Computed values

We ran DFT-PBEsol on the (001) surface plane of orthorhombic CePtZn in Pnma (film thickness 7.9 Å) and found that its mean density of states in a window of roughly ±0.2 eV centred on E_F is 2.750 states/eV per atom, its electron spin polarization in an energy window around E_F is 67.30 % and its largest local spin magnetic moment μ_spin is 0.841 μ_B.